First-principles data

Formula; Space group; Case; Method; Remark; Result
hexagonal La2O3; P-3m1; N on O's site next to Si on La's site, charge +2, at a 4-fold site of O, C1 symmetry, local vibrational mode: the 3rd highest of 5; r²SCAN; its lab check passed, but had no case like this; "harmonic wavenumber 799 cm-1; harmonic wavenumber for ²⁸Si → ³⁰Si isotopic substitution at the Si atom of the defect 796 cm-1; harmonic wavenumber after ¹⁴N → ¹⁵N isotopic substitution at the defect N atom 795 cm-1; ¹⁸O-labelled mode wavenumber in the harmonic approximation (label replacing one ¹⁶O at 1.68 Å from the Si of the defect) 783 cm-1"
hydroxylated α-cristobalite SiO2(101) (single silanols, 4.9 OH/nm²); -; "band of the Si-O stretch of OH bonded to Si (mixed with the bend of OH bonded to Si; motion of the slab's own bonds; 7 modes per cell) at the reacting site before the step O-SiMe3* + BCl3 → O-BCl2* + SiMe3Cl (earlier: SiMe3(NMe2) binds at O-H and loses NMe2 as HNMe2), computational cell 1.6 nm² in area"; rev-vdW-DF2; such values missed their lab check in r2SCAN+rVV10; harmonic freq. (intensity-weighted avg.) 896 cm-1